First-principles data

## HfZrO4 in Pc, No. 7, La atom occupying a Zr lattice site neighboring a vacancy on the O sublattice, on the O sublattice with 1 Hf and 2 Zr neighbours, average bond length 2.11 Å, total magnetization 0 μB for q = +1 and 1 μB for q = 0
DD-r²SCAN results
remark: the host also self-traps holes; such values missed their lab check
vertical emission energy for recombination of a valence band hole with the defect in charge state 0: 3.14 eV
vertical excitation energy from the VBM to the defect level, initial charge state +1: 5.44 eV

## monoclinic HfO2 in P21/c, La on Hf's site next to interstitial Cu, net spin 1 μB at charge +1 and 0 μB at charge 0
DD-r²SCAN results
remark: such values missed their lab check
vertical emission energy for radiative electron capture at charge state +1: 1.85 eV
vertical photoionisation energy for electron release from charge state 0: 5.20 eV

## corundum (Al2O3), Be atom occupying an Al lattice site, N↑ − N↓ equivalent to 3 μB at q = +2 and 2 μB at q = +1
HISS results
remark: the spin is unsure; such values missed their lab check
vertical emission energy for radiative electron capture at charge state +2: 7.02 eV
vertical excitation energy from the VBM to the defect level, initial charge state +2: 2.42 eV

## beta-Ga2O3, Al atom occupying a Ga lattice site neighboring a vacancy on the O sublattice, with the O site 3-coordinated by Ga (⟨d⟩ = 1.91 Å) and the Ga site 6-coordinated by O (⟨d⟩ = 2.00 Å), net spin moment 0 μ_B at q = +2, 1 μ_B at q = +1, q = +2 metastable
DFT-HSE06 results
remark: one charge is never the lowest (negative U); the pair isn't bound at some charges; the host also self-traps holes; such energies were too low in their lab check
vertical emission energy for recombination of a valence band hole with the defect in charge state +1: 1.32 eV